When the reaction MoOCl4* → MoCl4* + O* on Si-terminated Mo3Si(110) precovered with 3.0 N(CH3)2 per nm² (1.35 nm² cell) is calculated with harmonic transition-state theory on r2SCAN+rVV10//rev-vdW-DF2 (remark: the same calculation in rev-vdW-DF2 missed its lab check on clean surfaces' barriers; the barrier may be too high, as the path starts above the reactants' lowest state; the saddle has no imaginary mode on a rigid slab; the layer rearranges into a higher form than its reference, and a lower one may exist; may be too fast, as any rise to the separated fragments isn't counted), the 200 °C forward rate constant, log10(k/s⁻¹) is 9.1, the 300 °C forward rate constant, log10(k/s⁻¹) is 9.8, the 400 °C forward rate constant, log10(k/s⁻¹) is 10.3 and the log10 γ (reaction probability per gas-phase collision with the surface, no blocking by the layer, 300 °C) is 0.0.

When the reaction SiI2N(CH3)2* → SiIN(CH3)2* + I* on Si/Ti-terminated C54-TiSi2(131) (axes a < b < c) is calculated with harmonic transition-state theory on optB88-vdW//rev-vdW-DF2 (remark: the same calculation in rev-vdW-DF2 missed its lab check on barriers; an adsorbate has partly split; no saddle was found on the path), the 200 °C forward rate constant, log10(k/s⁻¹) is 12.9, the 300 °C forward rate constant, log10(k/s⁻¹) is 13.0 and the 400 °C forward rate constant, log10(k/s⁻¹) is 13.0.

We ran harmonic transition-state theory on optB88-vdW//rev-vdW-DF2 on the elementary step SiH<sub>2</sub>Cl<sub>2</sub>(ads) → SiHCl<sub>2</sub>(ads) + H(ads) on CH<sub>2</sub>CHCH<sub>2</sub>-precovered (2.9 nm⁻²) δ-Ni<sub>2</sub>Si(100) with Ni termination, indexed in the b < a < c setting (slab area 1.05 × 10⁻¹⁴ cm² per cell) (remark: the same calculation in rev-vdW-DF2 missed its lab check on clean surfaces' barriers; the layer rearranges into a higher form than its reference, and a lower one may exist) and found that its 200 °C forward rate constant, log10(k/s⁻¹) is 13.0, its 300 °C forward rate constant, log10(k/s⁻¹) is 13.1, its 400 °C forward rate constant, log10(k/s⁻¹) is 13.1, its log10 of the reverse rate coefficient in s⁻¹ per surface site at 300 °C, for unit coverages of the reacting species is 11.7 and its log10 γ (reaction probability per gas-phase collision with the surface, no blocking by the layer, 300 °C) is 0.0.

When the reaction CH4* → CH3* + H* on Si-terminated IrSi(011) (axes b < a < c) precovered with 8.9 CH3 per nm² (slab area 1.57 × 10⁻¹⁴ cm² per cell) is calculated with harmonic transition-state theory on rev-vdW-DF2 (remark: this method missed its lab check on clean surfaces' barriers; the layer rearranges into a lower form than its reference; the layer has a lower arrangement that the search missed; counts from the reactant's rearranged layer; the top may be too high, as its layer is in a higher form than the reactant's), the 200 °C forward rate constant, log10(k/s⁻¹) is -9.9, the 300 °C forward rate constant, log10(k/s⁻¹) is -6.6 and the 400 °C forward rate constant, log10(k/s⁻¹) is -4.3.

When the SiCl-elimination step cyclo[CH(SiCl)CHCHCHCH]* → (Cp)* + SiCl* on a Mo/Si-terminated tetragonal MoSi<sub>2</sub>(110) slab is calculated with harmonic transition-state theory on rev-vdW-DF2 (remark: this method missed its lab check on barriers), the 200 °C forward rate constant, log10(k/s⁻¹) is 4.6, the 300 °C forward rate constant, log10(k/s⁻¹) is 6.2, the 400 °C forward rate constant, log10(k/s⁻¹) is 7.3 and the log10 of the reverse rate coefficient in s⁻¹ per surface site at 300 °C, for unit coverages of the reacting species is 8.1.

When the acac-release step BH<sub>2</sub>OC(CH<sub>3</sub>)(CHC(CH<sub>3</sub>)(O))* ⟶ acac* + BH<sub>2</sub>* at the Rh(211) surface (acac: acetylacetonate) is calculated with harmonic transition-state theory on optB88-vdW//rev-vdW-DF2 (remark: the same calculation in rev-vdW-DF2 missed its lab check on barriers; a lower, chelated state may have been missed), the 200 °C forward rate constant, log10(k/s⁻¹) is 3.6, the 300 °C forward rate constant, log10(k/s⁻¹) is 5.3 and the 400 °C forward rate constant, log10(k/s⁻¹) is 6.5.

We ran harmonic transition-state theory on RPBE//rev-vdW-DF2 on SiF<sub>2</sub>CH<sub>3</sub>* → CH<sub>3</sub>* + SiF<sub>2</sub>* on the Ni/Si-terminated NiSi(010) surface (b < a < c) and found that its 200 °C forward rate constant, log10(k/s⁻¹) is 0.9, its 300 °C forward rate constant, log10(k/s⁻¹) is 2.8, its 400 °C forward rate constant, log10(k/s⁻¹) is 4.2 and its log10 of the reverse rate coefficient in s⁻¹ per surface site at 300 °C, for unit coverages of the reacting species is 1.3.

We ran harmonic transition-state theory on rev-vdW-DF2 on the reaction Mo(CH2CHCH2)Cp(CO)2* → Mo(CH2CHCH)Cp(CO)2* + H* on Mo(110) precovered with 4.6 NH per nm² (slab area 1.75 × 10⁻¹⁴ cm² per cell) (remark: this method missed its lab check on clean surfaces' barriers; the barrier may be too high, as the path starts above the reactants' lowest state; may be too fast, as any rise to the separated fragments isn't counted) and found that its 200 °C forward rate constant, log10(k/s⁻¹) is 2.0, its 300 °C forward rate constant, log10(k/s⁻¹) is 4.0, its 400 °C forward rate constant, log10(k/s⁻¹) is 5.4 and its log10 γ (reaction probability per gas-phase collision with the surface, no blocking by the layer, 300 °C) is 0.0.

When the step HfF* + H* → Hf* + HF* on Si-terminated HfSi(210) with axes ordered b < c < a is calculated with harmonic transition-state theory on RPBE//rev-vdW-DF2 (remark: a lower minimum lies just before the saddle), the log10(k<sub>f</sub>/s⁻¹) at 200 °C, per site at unit coverages is -15.7, the log10(k<sub>f</sub>/s⁻¹) at 300 °C, per site at unit coverages is -10.7 and the log10(k<sub>f</sub>/s⁻¹) at 400 °C, per site at unit coverages is -7.2.

When the reaction cyclo[CH2CH2CH2CHCH]* → cyclo[CH2CH2CHCHCH]* + H* on Al-terminated Ni2Al3(10-11) is calculated with harmonic transition-state theory on optB88-vdW//rev-vdW-DF2 (remark: the same calculation in rev-vdW-DF2 missed its lab check on barriers), the 200 °C forward rate constant, log10(k/s⁻¹) is 3.9, the 300 °C forward rate constant, log10(k/s⁻¹) is 5.5, the 400 °C forward rate constant, log10(k/s⁻¹) is 6.7, the log10 of the reverse rate coefficient in s⁻¹ per surface site at 300 °C, for unit coverages of the reacting species is 4.0 and the log10 of the reactive sticking coefficient at 300 °C is 0.0.

We ran harmonic transition-state theory on RPBE//rev-vdW-DF2 on the surface reaction IrF(ads) → Ir(ads) + F(ads) on Ir(100) and found that its 200 °C forward rate constant, log10(k/s⁻¹) is -3.8, its 300 °C forward rate constant, log10(k/s⁻¹) is -1.0, its 400 °C forward rate constant, log10(k/s⁻¹) is 1.1 and its log10 of the reverse rate coefficient in s⁻¹ per surface site at 300 °C, for unit coverages of the reacting species is 9.9.

We ran harmonic transition-state theory on r2SCAN+rVV10//rev-vdW-DF2 on Ru(C2H5)Cp(CO)2* → Ru(CH3CH)Cp(CO)2* + H* on Ru(10-15) precovered with 4.1 C<sub>2</sub>H<sub>5</sub> per nm² (slab area 1.69 × 10⁻¹⁴ cm² per cell) (remark: the same calculation in rev-vdW-DF2 missed its lab check on clean surfaces' barriers; may be too fast, as any rise to the separated fragments isn't counted) and found that its 200 °C forward rate constant, log10(k/s⁻¹) is 13.0, its 300 °C forward rate constant, log10(k/s⁻¹) is 13.1 and its 400 °C forward rate constant, log10(k/s⁻¹) is 13.1.